First-principles data

La4Mg (space group I4/mmm) by r2SCAN -> V/N 35.8 Å³/atom
Y3AlN (space group Pm-3m) by r2SCAN -> V/N 21.7 Å³/atom
Rb4KTlCd2Ga2Se8 (space group P21) by HSE06 -> V/N 34.6 Å³/atom
LiPaTcBi (space group F-43m) by HSE06 -> V/N 19.0 Å³/atom
Cu11Zn3GeS15 (space group Cm) by r2SCAN -> V/N 17.9 Å³/atom
MgZr6S8 (space group Fm-3m) by r2SCAN -> V/N 18.8 Å³/atom
Bi2PTe3I2Br (space group Cm) by rev-vdW-DF2 -> V/N 35.2 Å³/atom
Ru3RhSb9Te3 (space group R3) by r2SCAN -> V/N 25.4 Å³/atom